Calculated properties

r2SCAN gives Be$_2$AsN$_3$ (space group Cmc2$_1$) a theoretical density of 4.328 g/cm3, an average nearest-neighbor distance of 1.754 Å, an a-axis lattice constant of 8.713 Å, a unit-cell edge length b of 5.016 Å, a length of lattice vector c of 4.740 Å and an average nearest-neighbor distance at the 4-coordinate As site of 1.804 Å.

r2SCAN gives CSi$_3$ (space group Pmn2$_1$) a theoretical density of 2.762 g/cm3, an average nearest-neighbor distance of 2.004 Å, an a-axis lattice constant of 3.388 Å, a unit-cell edge length b of 7.059 Å, a length of lattice vector c of 4.839 Å and an average nearest-neighbor distance at the 4-coordinate C site of 1.956 Å.

r2SCAN gives CuZrY (space group P4/nmm) a theoretical density of 5.963 g/cm3, an average nearest-neighbor distance of 2.700 Å, an a-axis lattice constant of 4.491 Å, a length of lattice vector c of 6.729 Å and an average nearest-neighbor distance at the 4-coordinate Zr site of 2.709 Å.

r2SCAN predicts that MgHfNiZn (space group F-43m) has a theoretical density of 8.640 g/cm3, an average nearest-neighbor distance of 2.732 Å, an a-axis lattice constant of 6.310 Å and an average nearest-neighbor distance at the 8-coordinate Ni site of 2.732 Å.

PBEsol gives SnMn$_2$Sr$_2$Ge (space group Imma) (remark: not the ground state) a theoretical density of 5.370 g/cm3, an average nearest-neighbor distance of 2.811 Å, an a-axis lattice constant of 6.304 Å, a unit-cell edge length b of 6.417 Å, a length of lattice vector c of 14.57 Å and an average bond length from Sn to its 4 closest atoms of 2.734 Å.

r2SCAN predicts that Ga$_4$In$_2$N$_3$Sb$_3$ (space group P3m1) has a theoretical density of 6.055 g/cm3, an average nearest-neighbor distance of 2.192 Å, an a-axis lattice constant of 3.871 Å, a length of lattice vector c of 19.36 Å and an average nearest-neighbor distance at the 4-coordinate N site of 2.204 Å.

r2SCAN predicts that Ag2SnSb2 (space group R-3m) has a theoretical density of 7.800 g/cm3, an average nearest-neighbor distance of 2.874 Å, an a-axis lattice constant of 4.206 Å, a length of lattice vector c of 24.09 Å and an average nearest-neighbor distance at the 6-coordinate Ag site of 2.878 Å.

r2SCAN predicts that MgZn2WP4 (space group I-42m) has a theoretical density of 4.494 g/cm3, an average nearest-neighbor distance of 2.351 Å, an a-axis lattice constant of 5.634 Å, a length of lattice vector c of 10.77 Å and an average nearest-neighbor distance at the 4-coordinate P site of 2.408 Å.